Simulation summary

## PdLa₄N₂ (Cmcm, #63)
r2SCAN meta-GGA results
E_hull: 77 meV atom⁻¹
D(EF): 0.43 per eV per atom
bare electronic specific heat coefficient γ: 7.07 mJ/(mol K²)